Simulation summary

1. ZnO in Imm2, neutral zinc-site vacancy (V_Zn), 32-atom supercell at -4.5% equibiaxial strain parallel to (110), O-rich growth conditions: MACE-MPA-0 (machine-learned potential) formation enthalpy 1.28 eV
2. GaAl5N6 in P3m1, neutral interstitial oxygen atom (O_i), 48 atoms per supercell, pure elements as reference: LDA (remark: doubtful: it includes the strain energy of another functional's geometry) formation enthalpy 0.48 eV